DFT results

An O atom (in C8H10O2Ru; bonded to C; one of 2 alike) of the adsorbed product of the step Ru(dmbd)(CO)3 → Ru(dmbd)(CO)2* + CO* (dmbd = 2,3-dimethylbutadiene) on bare Pt(111) (coverage 0.94 per nm²) was studied in r2SCAN ΔSCF on r2SCAN+rVV10 geometries (remark: its lab check passed, but had no case like this; the program warned about the relaxation's electronic state; the product may have lower forms), where its core-level O 1s binding energy (from the Fermi level, calibrated to one measured line) equals 531.04 eV.

Within PBEsol ΔSCF on r2SCAN+rVV10 geometries, a surface O atom (bonded to 3 Zr, and to Mo of the adsorbate; 0.8 Å below the adsorbate-free surface's top heavy atom) beside intact adsorbed MoO2Cl2 on hydroxylated monoclinic ZrO2(-111) surface (4.5 bridging OH/nm²) (coverage 0.75 per nm²) (remark: its lab check passed, but had no case like this; a bond of the surface opens) is found to have a core-level O 1s binding energy (from the vacuum level of the adsorbate-free surface, calibrated to one measured line) of 535.38 eV and a core-level O 1s binding-energy shift (relative to the substrate's own line) of 0.55 eV.

A surface O atom (bonded to Si, and to Mo of the adsorbate; 0.5 Å below the adsorbate-free surface's top heavy atom) beside the adsorbed product of the step O-Mo(NtBu)2(NMe2)* + NH3 → O-Mo(NtBu)2(NH2)* + HNMe2 (earlier: Mo(NtBu)2(NMe2)2 binds at O-H and loses NMe2 as HNMe2) on silanol-terminated SiO2 (α-cristobalite, (101) face) with 4.9 single ≡Si–OH sites per nm² (coverage 0.61 per nm²) was studied in r2SCAN ΔSCF on r2SCAN+rVV10 geometries (remark: its lab check passed, but had no case like this; the product may have lower forms), where its core-level O 1s binding energy (from the vacuum level of the adsorbate-free surface, calibrated to one measured line) equals 536.73 eV, its core-level O 1s binding-energy shift (relative to the substrate's own line) equals -1.25 eV, its initial-state part of the O 1s shift (relative to the substrate's own line) equals -0.28 eV and its final-state (screening) part of the O 1s shift (relative to the substrate's own line) equals -0.97 eV.

Within PBEsol ΔSCF on r2SCAN+rVV10 geometries, an O atom (bonded to 2 H, and to Si of the surface) of intact adsorbed H2O on clean Si(100)-p(2×2) with buckled dimers (coverage 0.85 per nm²) is found to have a core-level O 1s binding energy (from the vacuum level of the adsorbate-free surface, calibrated to one measured line) of 539.79 eV.